Calculations on cyclo[CH(SiI2)CHCHCHCH]* → cyclo[CH(SiI)CHCHCHCH]* + I* on the Si-terminated (10-12) surface of NbSi2 with rev-vdW-DF2 yield a transition-state I–Si bond length for the bond being broken of 3.84 Å, a magnitude of the imaginary vibrational wavenumber at the saddle point, slab kept rigid of 15 cm^-1, a total net Bader charge of the adsorbed species in the TS geometry of -1.87 e and an E_ZPE(TS) − E_ZPE(IS) of 0.00 eV.